Computed values

Q: What does GFN1-xTB (tight binding) give for CGe3 (R3m)?
A: The B_0 is 93 GPa.

Task: estimate the GGA-PBEsol result for MgO4PtZn (Imma).
Answer: B_0 155 GPa

Q: What does PET-OMat-S (machine-learned potential) give for AsGa3InN3 (P3m1)?
A: The B_0 is 107 GPa.

Q: What does GGA-PBEsol give for Mo4ScTi (F-43m)?
A: The B_0 is 190 GPa.